Simulation summary

Crystal  Space group  Case  Method  Remark  Result
WV₂Re₂Al  Imm2  m/n superlattice, m = 1, n = 1  LDA  -  mean density of states in a window of roughly ±0.4 eV centred on EF 0.665 states/eV per atom
B2 IrAl  Pm-3m  -  PBEsol  -  mean density of states in a window of roughly ±0.4 eV centred on EF 0.345 states/eV per atom
HfZrTi2Ge8  Pmm2  2 + 2 superlattice  rMS-RPBEl  doubtful: the k-mesh, or the interpolation on it, may be too coarse  mean density of states in a window of roughly ±0.4 eV centred on EF 0.331 states/eV per atom
HfSn2  Cmcm  -  PBEsol  -  mean density of states in a window of roughly ±0.4 eV centred on EF 0.378 states/eV per atom
Zr₆Ga₂CN  C2/m  m/n superlattice, m = 1, n = 1  PBEsol  -  mean density of states in a window of roughly ±0.4 eV centred on EF 0.641 states/eV per atom
LaNi2Pb  Pmma  -  r²SCAN  -  mean density of states in a window of roughly ±0.4 eV centred on EF 0.721 states/eV per atom
CrRu₃Zn₂  P4/mmm  -  SCAN+rVV10  -  mean density of states in a window of roughly ±0.4 eV centred on EF 0.872 states/eV per atom; spin polarisation in the vicinity of the Fermi level 16.58 %; highest spin moment of any atom 1.279 μ_B
CrWB8  P2/m  1 + 1 superlattice  rMGGAC  -  mean density of states in a window of roughly ±0.4 eV centred on EF 0.125 states/eV per atom
SrMg2Cu  Cmcm  -  PBEsol  -  mean density of states in a window of roughly ±0.4 eV centred on EF 0.545 states/eV per atom
LiPd2  Fd-3m  -  HSE06  -  mean density of states in a window of roughly ±0.4 eV centred on EF 0.324 states/eV per atom
B2 HfRu  Pm-3m  -  HSE06  -  mean density of states in a window of roughly ±0.4 eV centred on EF 0.139 states/eV per atom
La₂FeRuAl₆  P4/mmm  m/n superlattice, m = 2, n = 2  r²SCAN  -  mean density of states in a window of roughly ±0.4 eV centred on EF 0.320 states/eV per atom
Zr₄CoIr  I422  -  optB88-vdW  -  mean density of states in a window of roughly ±0.4 eV centred on EF 1.149 states/eV per atom
MnCuCo₄Sn₂  P4/mmm  m/n superlattice, m = 1, n = 1  BLYP  -  mean density of states in a window of roughly ±0.4 eV centred on EF 1.020 states/eV per atom; spin polarisation in the vicinity of the Fermi level 2.63 %; highest spin moment of any atom 2.935 μ_B
V2SnSb  Pmmm  1 + 1 superlattice  LAK  -  mean density of states in a window of roughly ±0.4 eV centred on EF 0.603 states/eV per atom
CaCoAuSi₂  I-4m2  -  PBEsol  -  mean density of states in a window of roughly ±0.4 eV centred on EF 0.571 states/eV per atom; spin polarisation in the vicinity of the Fermi level -13.36 %; highest spin moment of any atom 0.941 μ_B
Ta₂Nb₅V₅  P2/m  m/n superlattice, m = 1, n = 1  revTPSS  -  mean density of states in a window of roughly ±0.4 eV centred on EF 1.503 states/eV per atom
BaSrMg₂Si₂  P4mm  -  r2SCAN+rVV10  -  mean density of states in a window of roughly ±0.4 eV centred on EF 0.102 states/eV per atom
Ca2Co2SnSi  P4mm  1 + 1 superlattice  r²SCAN  -  mean density of states in a window of roughly ±0.4 eV centred on EF 0.694 states/eV per atom
ZrTaV₄  F-43m  m/n superlattice, m = 1, n = 1  LDA  -  mean density of states in a window of roughly ±0.4 eV centred on EF 1.379 states/eV per atom
SrIr₂B₂  Fddd  -  r²SCAN  -  mean density of states in a window of roughly ±0.4 eV centred on EF 0.175 states/eV per atom
TaN (tantalum nitride)  P-62m  -  HSE06  -  mean density of states in a window of roughly ±0.4 eV centred on EF 0.076 states/eV per atom
Ta₆AlGa  C2/m  m/n superlattice, m = 2, n = 2  r²SCAN  -  mean density of states in a window of roughly ±0.4 eV centred on EF 0.514 states/eV per atom
ZnInPO  Pmc2₁  -  revTPSS  -  mean density of states in a window of roughly ±0.4 eV centred on EF 0.094 states/eV per atom
Zr₃In  Pm-3n  -  PBEsol  -  mean density of states in a window of roughly ±0.4 eV centred on EF 1.118 states/eV per atom
Zr2Cu2SiGeP2  P-4m2  1 + 1 superlattice  r²SCAN  -  mean density of states in a window of roughly ±0.4 eV centred on EF 0.166 states/eV per atom
ZrTiTe2  P-6m2  1 + 1 superlattice  LDA  -  mean density of states in a window of roughly ±0.4 eV centred on EF 0.460 states/eV per atom
TaNb2Ge2  P4/mbm  -  PBEsol  -  mean density of states in a window of roughly ±0.4 eV centred on EF 0.553 states/eV per atom
MnNiS₂  P-4m2  -  rev-vdW-DF2  -  mean density of states in a window of roughly ±0.4 eV centred on EF 0.694 states/eV per atom
Cu3FeSe2S2  Cmm2  1 + 1 superlattice  HISS  -  mean density of states in a window of roughly ±0.4 eV centred on EF 0.303 states/eV per atom; spin polarisation in the vicinity of the Fermi level 88.49 %; highest spin moment of any atom 3.582 μ_B
Cr₆CuPt  P-4m2  m/n superlattice, m = 2, n = 2  PBEsol  -  mean density of states in a window of roughly ±0.4 eV centred on EF 1.144 states/eV per atom; spin polarisation in the vicinity of the Fermi level 0.12 %; highest spin moment of any atom 0.738 μ_B
Ta₅Cu  P4/mmm  -  r²SCAN  -  mean density of states in a window of roughly ±0.4 eV centred on EF 0.987 states/eV per atom